Computed values

Crystal; Case; Method; Remark; Mean Bader charge of the interlayer's B atoms [e]; Shortest B–Al interatomic distance [Å]; Shortest B–Sc interatomic distance [Å]
the L12 Al3Sc(111) / 8.1 B atoms per nm² / L12 Al3Sc(111) junction; listed from the bottom up, close-packed rows parallel, the two leads aligned; DFT-r2SCAN; "an idealized interface; a lower structure may exist"; -1.92; 2.03; 2.55